At the HSE06 hybrid DFT level, Mn on Ga's site in beta-Ga2O3 (space group C2/m) (charge +1, spin 3/2, on the Ga site with 6 O at a mean 2.00 Å, about Cs symmetry) shows an integrated spin density summed over all Ga sites of 0.03 electrons, an integrated spin density summed over all Mn sites of 2.99 electrons and an integrated spin density summed over all O sites of -0.02 electrons.
At the r²SCAN on HSE06 geometries level, Na on Ga's site in wurtzite GaN (space group P63mc) (charge +1, spin 3/2, about C3v symmetry) shows an integrated spin density summed over all Ga sites of -0.08 electrons, an integrated spin density summed over all N sites of 3.01 electrons and an integrated spin density summed over all Na sites of 0.06 electrons.
According to r²SCAN on HSE06 geometries, Os on the Ga site in InGaZnO₄ (IGZO) (space group P2/m) (Ga/Zn order: rows, defect charge: +3, spin S: 1, approx. point group: Cs) has an integrated spin density summed over all Ga sites of 0.01 electrons, an integrated spin density summed over all In sites of 0.01 electrons, an integrated spin density summed over all O sites of 0.81 electrons, an integrated spin density summed over all Os sites of 1.16 electrons and an integrated spin density summed over all Zn sites of 0.01 electrons.
At the r²SCAN on HSE06 geometries level, the complex formed by N on the O site and Ga on the Si site in alpha-quartz silica (+1 charge state, S = 1/2, symmetry close to C1) shows an integrated spin density summed over all Ga sites of -0.01 electrons, an integrated spin density summed over all N sites of 0.67 electrons, an integrated spin density summed over all O sites of 0.33 electrons and an integrated spin density summed over all Si sites of 0.01 electrons.
According to DD-PBE0 on HSE06 geometries, the H interstitial in 3C-gallium phosphide (defect charge 0, electron spin 1/2, point symmetry close to C_3v) (remark: this charge is never the stable one) has an integrated spin density summed over all Ga sites of 0.46 electrons, an integrated spin density summed over all H sites of 0.19 electrons and an integrated spin density summed over all P sites of 0.35 electrons.
At the r²SCAN on HSE06 geometries level, Ga on Sn's site in rutile SnO2 (space group P42/mnm) (charge +1, spin 1, about C2v symmetry) shows an integrated spin density summed over all Ga sites of -0.01 electrons, an integrated spin density summed over all O sites of 2.05 electrons and an integrated spin density summed over all Sn sites of -0.04 electrons.
According to HSE06 hybrid DFT, Ga on the Si site in beta-silicon nitride (space group P6₃/m) (q = 0, S = 1/2, approximate Cs symmetry) has an integrated spin density summed over all Ga sites of -0.01 electrons, an integrated spin density summed over all N sites of 1.01 electrons and an integrated spin density summed over all Si sites of 0.00 electrons.